DFT results

- OH-terminated α-cristobalite SiO2(101) with 4.9 single Si-OH groups per nm², loss peak (mostly the O-H stretch of weakly hydrogen-bonded OH bonded to Si) in the infrared difference spectrum (after less before, reacting groups only, field normal to the surface, 20 cm-1 line width) of the step O-SiH3* + H2O → O-SiH2(OH)* + H2 (earlier: SiH3(NiPr2) binds at O-H and loses NiPr2 as HNiPr2), supercell cross-section 1.6 nm²: r²SCAN+rVV10 (remark: not checked against measurements; the product may have lower forms) infrared intensity lost (per cell, as that of one line of the same height) 44 km/mol